DFT results

Task: estimate the rev-vdW-DF2 result for a Bi_Mo center in Al5Mo [R-3c] (1 in every 8 substituted) (remark: doubtful: it includes the strain energy of another functional's geometry).
Answer: substitutional energy 4.97 eV

Task: estimate the DFT-r2SCAN result for a Lu_Ir center in iridium oxide (IrO2) [P42/mnm] (1 in every 8 substituted).
Answer: substitutional energy -5.96 eV

Q: What does DFT-r2SCAN give for a Ga_Mg center (site 1 of 4) in AlIn2Mg9 [P4/mmm] (1 in every 36 substituted)?
A: The substitutional energy is -0.08 eV.

Task: estimate the OFR2 result for a Sb_Ge center in TaYGe [P4/nmm] (1 in every 8 substituted) (remark: doubtful: it includes the strain energy of another functional's geometry).
Answer: substitutional energy 0.14 eV

Task: estimate the DFT-PBEsol result for a Ti_Ta center in tantalum arsenide (TaAs) [I41md] (1 in every 18 substituted) (remark: doubtful).
Answer: substitutional energy -0.74 eV

Task: estimate the DFT-r2SCAN result for a Sb_Si center in Ga2LaSi2 [P-3m1] (1 in every 18 substituted).
Answer: substitutional energy -0.18 eV

Q: What does DFT-PBEsol give for a Co_Au center in A15 AuV3 [Pm-3n] (1 in every 8 substituted)?
A: The substitutional energy is -0.46 eV.

Q: What does DFT (LDA) give for a Zn_In center (site 2 of 2) in In3Sc9N2 [P-3m1] (1 in every 6 substituted) (remark: doubtful: it includes the strain energy of another functional's geometry)?
A: The substitutional energy is 0.87 eV.

Task: estimate the DFT-PBEsol result for an Ir_Pb center in lead dioxide (PbO2) [Pnma] (1 in every 8 substituted).
Answer: substitutional energy 0.07 eV

Q: What does HSE06+D3(BJ) give for a P_Se center (site 3 of 3) in Sb4Se3 [C2/m] (1 in every 18 substituted) (remark: doubtful: it includes the strain energy of another functional's geometry)?
A: The substitutional energy is 0.65 eV.

Q: What does DFT-PBEsol give for a Ge_Sn center in SnBePAs [I212121] (1 in every 8 substituted)?
A: The substitutional energy is 0.07 eV.

Task: estimate the DFT-r2SCAN result for a Ca_Ba center (4-fold site) in Mg4SrBa5 [P4/mmm] (1 in every 20 substituted).
Answer: substitutional energy 0.12 eV

Task: estimate the r2SCAN+rVV10+SOC result for an As_Si center (site 4 of 4) in SnGe5Si2 [P3m1] (1 in every 12 substituted) (remark: doubtful: it includes the strain energy of another functional's geometry).
Answer: substitutional energy 0.49 eV

Q: What does DFT-PBEsol give for a Ga_Sn center (next to 1 Ge and 3 Si) in SnGeSi4 [P3m1] (1 in every 6 substituted) (remark: doubtful)?
A: The substitutional energy is -0.22 eV.

Task: estimate the DFT-HSE06 result for a Li_Zn center in GaZnMg [P-6m2] (1 in every 12 substituted) (remark: doubtful: the cell's symmetry or starting geometry may have kept it from a lower structure).
Answer: substitutional energy -0.25 eV

Task: estimate the r2SCAN+rVV10 result for Nb substituting for Ti (site 1 of 3) in Ti5RuFe4 [P4/mmm] (1 in 20).
Answer: substitutional energy 0.88 eV

Task: estimate the rVV10 result for a Bi_Sn center in Sn2TaHfS8 [C2/m] (1 in every 4 substituted).
Answer: substitutional energy 1.18 eV

Q: What does AM05 give for a F_O center (3-fold site) in Cu2SrO3 [Cmmm] (1 in every 18 substituted) (remark: doubtful: it includes the strain energy of another functional's geometry)?
A: The substitutional energy is -1.13 eV.

Task: estimate the r2SCAN+rVV10 result for a Mn_Ta center (site 3 of 4) in V2Ta4C3 [P3m1] (1 in every 16 substituted) (remark: doubtful: it includes the strain energy of another functional's geometry).
Answer: substitutional energy 1.38 eV

Task: estimate the DFT (LDA) result for a Ce_Ti center in B1 titanium carbide (1 in every 16 substituted) (remark: doubtful: it includes the strain energy of another functional's geometry).
Answer: substitutional energy 4.69 eV

Task: estimate the DFT-PBEsol result for a Bi_Ge center in Hf2GeSb [P63/mmc] (1 in every 8 substituted).
Answer: substitutional energy 1.51 eV

Task: estimate the DFT (LDA) result for F substituting for O (4-fold site) in CaCu2O3 [Pmmn] (1 in 24) (remark: doubtful: it includes the strain energy of another functional's geometry).
Answer: substitutional energy -0.65 eV

Q: What does DFT-PBEsol give for a Nb_Sb center (site 1 of 2) in Sc4Sb3Se [Cmmm] (1 in every 12 substituted)?
A: The substitutional energy is 4.34 eV.

Q: What does DFT (LDA) give for Zr substituting for Hf in Hf3VC4 [Pm-3m] (1 in 12) (remark: doubtful: it includes the strain energy of another functional's geometry)?
A: The substitutional energy is 0.31 eV.